{"formula": "zinc-doped wurtzite BeO (25% of cation sites)", "case": "zero stress, one Be36Zn12O48 special quasirandom structure (SQS)", "xc": "r²SCAN+rVV10", "mean Born effective charge of Be (perpendicular to c) [e]": 1.87, "mean Born effective charge of Be (along c) [e]": 1.91, "mean Born effective charge of Zn (perpendicular to c) [e]": 1.92, "mean Born effective charge of Zn (along c) [e]": 2.06, "mean Born effective charge of O (perpendicular to c) [e]": -1.88, "mean Born effective charge of O (along c) [e]": -1.94}